Calculated properties

orthorhombic plumbous chloride(110) surface, d_slab = 5.4 Å by HSE06 -> IP 7.50 eV
NiCu2Al(100) surface (I-4m2), d_slab = 9.1 Å by WC -> work function Φ 4.62 eV